Computed values

formula, space group, case, functional, remark, result
AlSc2, "P63/mmc, no. 194", "random distribution of aluminum vacancies, defect-to-lattice-site ratio 5.9:100, corresponding to 18% of the aluminum positions", GGA-PBEsol, many defects may have changed form on relaxing, shortest Al–Al distance 3.58 angstrom; d_min(Al–Sc) 2.72 angstrom; shortest Sc–Sc distance 2.83 angstrom
Al3Zr4, "P6/mmm, no. 191", "site-exchange disorder, chemical long-range order 0.01 on a scale from 0 for random to 1 for ordered", GGA-PBEsol, "the lattice partly rebuilt itself on relaxing; a cell changed shape, which a film might not allow", shortest Al–Al distance 2.45 angstrom; d_min(Al–Zr) 2.63 angstrom; shortest Zr–Zr distance 2.54 angstrom
RuAl, Pm-3m, "randomly placed Ga atoms on Al sites, 25.0 per 100 lattice sites, or 50% of the Al sites", GGA-PBEsol, -, shortest Al–Al distance 2.94 angstrom; d_min(Al–Ga) 2.95 angstrom; d_min(Al–Ru) 2.56 angstrom; shortest Ga–Ga distance 2.97 angstrom; d_min(Ga–Ru) 2.55 angstrom; shortest Ru–Ru distance 2.93 angstrom
cobalt monoaluminide, "Pm-3m, no. 221", "random distribution of aluminum vacancies, defect concentration 12% on the Al sublattice, 6.1 per 100 sites overall, FM starting configuration", GGA-PBEsol, not fully relaxed, shortest Al–Al distance 2.68 angstrom; d_min(Al–Co) 2.32 angstrom; shortest Co–Co distance 2.17 angstrom
AlSc, "Pm-3m, no. 221", "site-exchange disorder, LRO parameter η = 0.00 (η = 1 perfectly ordered, η = 0 random), spins initialized parallel", GGA-PBEsol, "the lattice partly rebuilt itself on relaxing; a cell changed shape, which a film might not allow; relaxed without spin", shortest Al–Al distance 2.51 angstrom; d_min(Al–Sc) 2.62 angstrom; shortest Sc–Sc distance 2.79 angstrom